Formula & Symmetry & Case & Method & Remark & Result \\
\hline
MgCaF$_{4}$ & Cmmm, orthorhombic & - & HSE06@PBE & - & computed smallest direct gap 8.883 eV \\
MoSeTe & - & sheet & HSE06 & doubtful & electron affinity 4.15 eV \\
Co$_{2}$RbKO$_{3}$ & R$\bar{3}$m, rhombohedral & - & vdW-DF-C09 & not the ground state & computed band gap 0.00 eV \\
MgGeO$_{2}$ & P4/nmm, tetragonal & - & rVV10 & doubtful & hole mass (harmonic mean over directions) 2.921 m_e \\
TiZr$_{2}$SiO$_{8}$ & Cmmm, orthorhombic & - & rigid-ion Morse (force field) & - & volume 11.0 Å³ per atom \\
HgRuP2 & R3m & at 1.5 GPa & r2SCAN & - & density of states within about 0.2 eV of the Fermi level 0.730 states/eV per atom; mean Fermi velocity 4.044 10⁵ m/s \\
SnGe$_{3}$O$_{8}$ & C2/m, monoclinic & +1% [001] uniaxial strain & PBEsol & - & hole mass (harmonic mean over directions) 1.347 m_e \\
Al$_{2}$NAs & Pmn2$_{1}$, orthorhombic & - & PBE & - & formation energy -0.70 eV per atom \\
LiGa$_{3}$ & Pm$\bar{3}$m, cubic & -0.8% biaxial strain parallel to (111) & LDA & without LO-TO splitting & highest zone-center phonon frequency 338 cm⁻¹ \\
Hf$_{2}$NiNaF$_{11}$ & C2/m, monoclinic & - & PBE+U & - & largest spin moment on one atom 1.860 μB \\
FeMoPSb & P3m1 & - & PBEsol & - & net magnetic moment 0.26 μB per atom \\
Zr$_{2}$PbSrO$_{6}$ & Pmm2, orthorhombic & -1.6% biaxial strain parallel to (010) & PBE & - & energy relative to the unstrained cell 6.050 meV/atom; mean in-plane stress, positive in tension -4.149 GPa \\
Cu3TaSe3S & R3m & - & HSE06 & - & computed band gap 2.63 eV \\
Al$_{2}$YLaO$_{6}$ & P4/mmm, tetragonal & - & r2SCAN & doubtful & hole mass (harmonic mean over directions) 0.856 m_e \\
Al$_{2}$In$_{2}$Eu & Imm2, orthorhombic & - & SevenNet-l3i5 (machine-learned potential) & - & volume 24.9 Å³ per atom \\
Ni2PdIn3 & Cmmm & - & rSCAN & doubtful: it includes the strain energy of another functional's geometry & formation energy -0.31 eV per atom \\